First-principles data

In the lab, SnO (P4/nmm) shows an electron affinity of 3.8 eV (printed film about 4 nm thick, UPS). PBEsol+D3 gives a two-dimensional structure of tetragonal stannous oxide (4 layers thick) an electron affinity of 3.93 eV.

In the lab, ZrO2 (phase not stated) shows an electron affinity of 2.07 eV. MS2 predicts that the (100) surface of rutile-type ZrO2 [P42/mnm] (9.7 Å film) has an electron affinity of 3.40 eV.

revTPSS gives a two-dimensional structure of monoclinic arsenic(III) selenide [C2/m] (2 layers thick) an electron affinity of 4.43 eV.

HSE06@PBE gives a sheet of Mo3Se5S (remark: doubtful) an electron affinity of 3.64 eV.

PBEsol predicts that the (100) facet of orthorhombic Ag2GeS3 [Cmc21] (11.7 Å thin film) has an electron affinity of 4.53 eV.

r2SCAN predicts that the (11-20) facet of delafossite copper indium oxide [R-3m] (8.4 Å thin film) has an electron affinity of 4.02 eV.

When SiO2 (phase not stated) is measured, the electron affinity is 0.9 eV. PBE gives the (0001) surface of α-quartz SiO2 [P3121] (9.1 Å film) an electron affinity of 4.62 eV.

PBE gives the (010) facet of monoclinic TlAlPAs [Pm] (10.4 Å thin film) an electron affinity of 4.30 eV.